DFT results

r²SCAN+rVV10 predicts that Fr2Co3S4 in Ibam, no. 72 has a heat of formation of -0.82 eV per atom. r2SCAN gives Y3Mg3PtCuZn in P-6, no. 174 a heat of formation of -0.52 eV per atom. r2SCAN predicts that LaCoNi in P-6m2, no. 187 has a heat of formation of -0.05 eV per atom. r2SCAN predicts that MnRh5Se8 in F-43m, no. 216 has a heat of formation of -0.52 eV per atom. r2SCAN predicts that Sc3Ni4B4C3 in I4/mmm, no. 139 has a heat of formation of -0.59 eV per atom. r2SCAN predicts that PdAuZn2 in P4/mmm, no. 123 has a heat of formation of -0.41 eV per atom. r2SCAN predicts that Ti4AsPN2 in P-6m2, no. 187 has a heat of formation of -1.50 eV per atom. r2SCAN predicts that CsNaThO3 in P2_1/m, no. 11 has a heat of formation of -2.70 eV per atom. r²SCAN+rVV10 gives elpasolite Cs2LiEuCl6 a heat of formation of -2.37 eV per atom. r2SCAN gives Ni2S3 in R-3 a heat of formation of -0.38 eV per atom. r²SCAN+rVV10 predicts that TbTmS2Cl2 in Pmm2, no. 25 has a heat of formation of -2.54 eV per atom. r2SCAN gives MgZn6Al2 in Immm, no. 71 a heat of formation of 0.01 eV per atom. r2SCAN predicts that Zr3GeN2 in P63/mmc has a heat of formation of -1.49 eV per atom. r2SCAN gives Ba5Mg in Cmmm, no. 65 a heat of formation of 0.04 eV per atom. r²SCAN+rVV10 predicts that SiBiP in P3m1, no. 156 has a heat of formation of -0.07 eV per atom. r2SCAN gives HoNiGe2 in Cmcm a heat of formation of -0.74 eV per atom. r2SCAN predicts that GaPaS4 in I4_1/amd, no. 141 has a heat of formation of -1.30 eV per atom. r²SCAN+rVV10 predicts that BaLaAlSe4 in P2_1/m, no. 11 has a heat of formation of -1.94 eV per atom. r²SCAN+U predicts that RaCuCmO2(BO3) in P4bm, no. 100 has a heat of formation of -2.69 eV per atom. r2SCAN predicts that Ni2PdCu3 in R-3m, no. 166 has a heat of formation of 0.01 eV per atom. r2SCAN predicts that Ti3NiZn2 in P4mm, no. 99 has a heat of formation of -0.27 eV per atom. r2SCAN predicts that Fe6IrPt5 in Immm, no. 71 has a heat of formation of -0.30 eV per atom. r2SCAN gives Y3PtGa3Sn2 in P-62m a heat of formation of -0.80 eV per atom. r2SCAN gives La6Zn5Ge in Cmmm, no. 65 a heat of formation of -0.42 eV per atom.